First-principles data

## Ti5ON4 (Immm), double counting: fixed, bands: pbesol, kelvin: 600
PBEsol+DMFT at 600 K with no U on the anions and a fixed double counting, paramagnetic results
DMFT gap in the paramagnetic phase: 0.0 eV
m*/m_DFT from DMFT: 1.22
Sommerfeld constant per formula unit calculated within DMFT: 14.4 mJ/(mol K²)
maximum single-axis long-lived local moment of the paramagnetic phase from DMFT: 0.15 Bohr magnetons
largest single-axis instantaneous local moment from dynamical mean-field theory: 1.504 Bohr magnetons

## Mg1 O3 Zr1 (R3c, no. 161)
AFQMC on the volume (with the RPA's size correction) results
B_0 (AFQMC): 163.9 GPa
AFQMC atomic volume: 11.50 Å^3/atom
auxiliary-field quantum Monte Carlo correction to the volume: 0.1 %

## double perovskite K2LiInF6
r2SCAN meta-GGA results
compression modulus: 51 GPa

## o-MgB12C2
diffusion Monte Carlo on cohesion (with LDA's fixed nodes, against r2SCAN) results
change in cohesive energy on going from DFT to diffusion QMC: -0.15 eV per atom

## La3 O6 Y1 (R-3, no. 148)
HSE06 hybrid DFT results
elastic modulus E at the HSE06 level: 130 GPa
modulus of rigidity from HSE06: 49 GPa
bulk modulus B: 126 GPa

## Ca2WMoO8 (I-4)
G0W0 with the Bethe-Salpeter equation (from r2SCAN) results
calculated optical bandgap at the G0W0/BSE level: 4.42 eV
lowest direct exciton energy (G0W0+BSE): 4.42 eV
calculated exciton binding energy E_b accounted for in the optical band gap: 1.60 eV

## Mg3 Ru2 (310) surface (P4_132, no. 213)
r2SCAN meta-GGA results
work function: 3.83 eV

## W2Mn3Si (P63/mmc)
r2SCAN meta-GGA results
formation enthalpy: -0.14 eV per atom

## As4 Fe3 Ni1 (Pm, no. 6)
r2SCAN meta-GGA results
elastic shear modulus: 77 GPa
elastic modulus (E): 184 GPa

## Cu1 In1 Mg2 Se4 (I-42m, no. 121)
r2SCAN meta-GGA results
ρ_calc: 4.43 g/cm³
energy relative to the most stable decomposition products: 20 meV per atom
energy of cohesion: 3.47 eV per atom

## PbS (Pm-3m)
derived from ABINIT (r2SCAN) and from the RPA on formation and cohesion (on r2SCAN's orbitals) results
abs(ΔE_f(RPA) − ΔE_f(DFT)): 0.001 eV per atom

## Fe1 Ge1 Ta1 (Pnma, no. 62)
r2SCAN+DMFT at 600 K with a fixed double counting results
magnetic-ion contribution to the states at the poorer edge of the DMFT gap (0 if there is no gap or a wide band sets it): 0.00 %

## Co1 Zn3 (I4/mmm, no. 139)
r2SCAN meta-GGA results
atomic volume: 12.7 Å^3/atom

## Ga1 Na1 Te2 (I4/mcm, no. 140), start: r²SCAN
GW (G0W0@r2SCAN) results
calculated band gap: 1.26 eV

## As3 K1 Si3 (Pbam, no. 55)
r2SCAN meta-GGA results
ρ_calc: 3.23 g/cm³
energy relative to the most stable decomposition products: -53 meV per atom
energy of cohesion: 3.69 eV per atom

## As4 Be1 Cd1 Sn2 (I-4, no. 82)
DD-RSH-CAM with spin-orbit coupling results
calculated band gap: 0.69 eV